First-principles data

We ran GGA-PBEsol on Cu substituting for Ru in TiTa3RuCo7 [R3m] (1 in 4) (remark: doubtful) and found that its net spin magnetisation per cell is 3.999 Bohr magnetons. We ran r2SCAN meta-GGA on the neutral calcium vacancy in a sheet of CaPS3 (40-atom supercell) and found that its net spin magnetisation per cell is 2 Bohr magnetons and its highest spin moment of any atom is 0.208 Bohr magnetons. When Cd substituting for Cr in Na3CrH6 [R-3] (1 in 7) is calculated with optPBE-vdW, the net spin magnetisation per cell is 17 Bohr magnetons and the highest spin moment of any atom is 2.831 Bohr magnetons. We ran r2SCAN+D3(BJ) on As substituting for S in MgCdSTe [I212121] (1 in 8) and found that its net spin magnetisation per cell is 1 Bohr magnetons and its highest spin moment of any atom is 0.413 Bohr magnetons. We ran r2SCAN meta-GGA on the neutral phosphorus vacancy (site 1 of 6) in monoclinic Al5Ga3P6As2 [Pm, #6] (32-atom supercell) and found that its net spin magnetisation per cell is 0.996 Bohr magnetons and its highest spin moment of any atom is 0.115 Bohr magnetons. We ran r2SCAN meta-GGA on Rh substituting for Zn in wurtzite ZnS [P63mc] (1 in 18) and found that its net spin magnetisation per cell is 3 Bohr magnetons and its highest spin moment of any atom is 1.740 Bohr magnetons. When antimony at the sulfur position (next to 3 Cd and 1 Hg) in trigonal HgCd5S2Se4 [P3, #143] (Sb doping level: 16.7%) is calculated with GGA-PBEsol (remark: doubtful), the net spin magnetisation per cell is 0.500 Bohr magnetons and the highest spin moment of any atom is 0.104 Bohr magnetons. When indium at the niobium position in monoclinic NbLaBa2O6 [C2/m, #12] (1/4 substitution) is calculated with GGA-PBEsol (remark: doubtful: the moment doesn't fit the electron count, so bands are partly filled on this k-mesh), the net spin magnetisation per cell is 0.712 Bohr magnetons and the highest spin moment of any atom is 0.139 Bohr magnetons.